We ran r2SCAN+SOC on Ta replacing Nb (11-fold site) in Nb₅Si₃ (space group Fmmm, orthorhombic) (sublattice concentration 1/20) and found that its average DOS within approximately ±0.4 eV of the Fermi level is 0.389 states/eV per atom. When Ni replacing Zn (site 1 of 3) in Sr₂Pt₃Zn₄In (space group C222, orthorhombic) (sublattice concentration 1/12) is calculated with DFT-LDA, the average DOS within approximately ±0.4 eV of the Fermi level is 0.441 states/eV per atom. We ran HSE06 hybrid DFT on In replacing Si in A15 Mo₃Si (space group Pm3̄n, cubic) (In doping level: 25%) and found that its average DOS within approximately ±0.4 eV of the Fermi level is 0.388 states/eV per atom. When Y₂Pd₃RhGe₄ (space group C222, orthorhombic) is calculated with SCAN+rVV10, the average DOS within approximately ±0.4 eV of the Fermi level is 0.461 states/eV per atom. We ran r2SCAN meta-GGA on neutral interstitial N in Mo₄AlGeC₂ (space group P6̄m2, hexagonal) (32-atom simulation cell) and found that its average DOS within approximately ±0.4 eV of the Fermi level is 0.524 states/eV per atom. We ran HSE06 hybrid DFT on BiPTe (space group Pnma, orthorhombic) and found that its average DOS within approximately ±0.4 eV of the Fermi level is 0.109 states/eV per atom. When P replacing Se (next to 2 Hf and 1 V) in Hf₂ZrV₂Se₁₀ (space group C2/m, monoclinic) (P doping level: 10%) is calculated with r2SCAN+D3(BJ), the average DOS within approximately ±0.4 eV of the Fermi level is 0.361 states/eV per atom, the spin polarisation in the vicinity of the Fermi level is 51.86 %, the total spin magnetic moment of the cell is 1.475 μ_B and the largest atomic spin magnetic moment is 1.502 μ_B. We ran HSE06 hybrid DFT on Y₈IrZn₂ (space group C2/m, monoclinic) and found that its average DOS within approximately ±0.4 eV of the Fermi level is 0.592 states/eV per atom. When Pt replacing Au (next to 3 Au) in La₂Au₃Cu (space group Pmm2, orthorhombic) (sublattice concentration 1/12) is calculated with r2SCAN+rVV10, the average DOS within approximately ±0.4 eV of the Fermi level is 0.652 states/eV per atom. When Lu replacing Sc in Sc₃C₂ (space group R3̄c, rhombohedral) (sublattice concentration 1/18) is calculated with r2SCAN meta-GGA (remark: doubtful: the cells may differ in a second way, such as a distortion that only some of them made, so their differences needn't come from the stated change), the average DOS within approximately ±0.4 eV of the Fermi level is 0.592 states/eV per atom. We ran rVV10 on D022 NbAl₃ and found that its average DOS within approximately ±0.4 eV of the Fermi level is 0.171 states/eV per atom. When Zn replacing Ru in NbRu₂Al (space group Fm3̄m, cubic) (sublattice concentration 1/16) is calculated with HSE12s, the average DOS within approximately ±0.4 eV of the Fermi level is 0.073 states/eV per atom. We ran r2SCAN meta-GGA on Ag₄Cu₂Al₇In (space group Pm, monoclinic) (near configuration) and found that its average DOS within approximately ±0.4 eV of the Fermi level is 0.321 states/eV per atom and its pair interaction energy (negative = attractive) is -0.074 eV. We ran HSE03 on a neutral Sn vacancy in LuPdSn (space group P31m, trigonal) (27-atom simulation cell) and found that its average DOS within approximately ±0.4 eV of the Fermi level is 0.363 states/eV per atom. We ran AM05 on a neutral S vacancy (next to 1 Ni and 2 Ta) in a sheet of NiTa₂S₆ (27-atom simulation cell) and found that its average DOS within approximately ±0.4 eV of the Fermi level is 0.274 states/eV per atom. When Y₄Au₃Zn (space group P4/mmm, tetragonal) is calculated with r2SCAN+rVV10, the average DOS within approximately ±0.4 eV of the Fermi level is 0.588 states/eV per atom. We ran r2SCAN+D3(BJ)-ATM+SOC on Pt substituting for Pd (site 4 of 4) in Sc2Pd9Te (space group P4/mmm) (11.1% Pt) and found that its average DOS within approximately ±0.4 eV of the Fermi level is 0.583 states/eV per atom. We ran r2SCAN meta-GGA on a neutral Y vacancy (next to 3 P and 3 S) in Y₈P₃S₄ (space group C2/m, monoclinic) (30-atom simulation cell) and found that its average DOS within approximately ±0.4 eV of the Fermi level is 0.334 states/eV per atom. When LaRh₂PtB (space group P4/mmm, tetragonal) is calculated with DFT (PBEsol), the average DOS within approximately ±0.4 eV of the Fermi level is 0.236 states/eV per atom. When ZrTiCu (space group Cm, monoclinic) is calculated with vdW-DF-C09, the average DOS within approximately ±0.4 eV of the Fermi level is 0.807 states/eV per atom. We ran GFN1-xTB (tight binding) on Rh replacing Nb in Nb₃Se₄ (space group P6₃/m, hexagonal) (sublattice concentration 1/12) and found that its average DOS within approximately ±0.4 eV of the Fermi level is 0.871 states/eV per atom. When a neutral Y vacancy in CaYAgAl (space group F4̄3m, cubic) (32-atom simulation cell) is calculated with DFT-LDA, the average DOS within approximately ±0.4 eV of the Fermi level is 0.660 states/eV per atom. When Y replacing Cr in C11b Cr₂Al (space group I4/mmm, tetragonal) (sublattice concentration 1/18) is calculated with DFT-LDA, the average DOS within approximately ±0.4 eV of the Fermi level is 0.826 states/eV per atom. When TaW (space group P4/nmm) is calculated with HSE06 hybrid DFT, the average DOS within approximately ±0.4 eV of the Fermi level is 0.582 states/eV per atom. We ran DFT (PBEsol) on neutral antisite Ni on the Al sublattice (12-fold site) in TiNiAl₂ (space group P3m1, trigonal) (36-atom simulation cell) and found that its average DOS within approximately ±0.4 eV of the Fermi level is 0.681 states/eV per atom. We ran r2SCAN+rVV10 on Ga replacing Sn in Ca₃Au₄Sn (space group R3̄m, rhombohedral) (sublattice concentration 1/4) and found that its average DOS within approximately ±0.4 eV of the Fermi level is 0.371 states/eV per atom. We ran r2SCAN+D3(BJ) on NbW₂Se₆ (space group Cm, monoclinic) and found that its average DOS within approximately ±0.4 eV of the Fermi level is 0.358 states/eV per atom. We ran r2SCAN meta-GGA on a neutral Nb vacancy (site 2 of 5) in Nb14WMn (space group P4/mmm) (32-atom cell) and found that its average DOS within approximately ±0.4 eV of the Fermi level is 1.117 states/eV per atom. We ran HSEsol on a neutral Cu vacancy (site 1 of 2) in TiCu₃S₄ (space group I4̄2m, tetragonal) (32-atom simulation cell) and found that its average DOS within approximately ±0.4 eV of the Fermi level is 0.600 states/eV per atom. When Nb replacing Ti (site 5 of 5) in Ti₅Ga₁₁ (space group P4mm, tetragonal) (Nb doping level: 20%) is calculated with DFT (PBEsol), the average DOS within approximately ±0.4 eV of the Fermi level is 0.408 states/eV per atom. When a neutral Zn vacancy (8-fold site) in Sc₃Pt₂Zn₉ (space group C2/m, monoclinic) (28-atom simulation cell) is calculated with DFT (PBEsol), the average DOS within approximately ±0.4 eV of the Fermi level is 0.544 states/eV per atom. We ran HSE06 hybrid DFT on Pd replacing Co in LaCoAl (space group Pbcm, orthorhombic) (sublattice concentration 1/8) (remark: doubtful: it relaxed to a cell whose proportions differ from the given one's by over 8%) and found that its average DOS within approximately ±0.4 eV of the Fermi level is 0.395 states/eV per atom.